an extra Sb atom in amorphous ZrB2, relaxed from the largest voids, mean over sites; r2SCAN (remark: a learned potential made the glass); Bader charge of Sb (at the easiest hop's saddle) -0.46 e; Bader volume of Sb (at the easiest hop's saddle) 23.1 Å³; magnetic moment of Sb (at the easiest hop's saddle) 0 μB; distance from Sb to its nearest atom (at the easiest hop's saddle) 2.16 Å
an extra Sb atom in amorphous La2O3, charge +3, mean over cells; r2SCAN (remark: a learned potential made the glass; a saddle is unconfirmed); Bader charge of Sb (at the transition state of migration) 1.76 e; net spin moment (at the transition state of migration) 0.0 μB; distance from Sb to its nearest atom (at the transition state of migration) 1.93 Å; strain energy of the glass (at the transition state of migration) 10.05 eV
hydroxylated α-Al2O3(0001) slab carrying 15.3 bridging OH groups per square nanometer of surface, Sb atom (in Cl2Sb; bonded to 2 Cl, and to O of the surface) of the adsorbed product of the step O-H* + SbCl3 → O-SbCl2* + HCl, coverage 0.73 per nm²; r2SCAN on r2SCAN+rVV10 geometries (remark: the product may have lower forms); Bader charge of Sb (ground state) 1.80 e
cubic ZrN (zirconium(III) nitride) in Fm-3m, interstitial antimony (Sb_{i}) diffusion; r2SCAN; Bader charge of Sb (at the transition state) 0.02 e; magnetic moment of Sb (at the transition state) 0 μB; relaxation volume (at the transition state) 36.8 Å³; shortest Sb-N distance (at the transition state) 2.02 Å; shortest Sb-Zr distance (at the transition state) 2.43 Å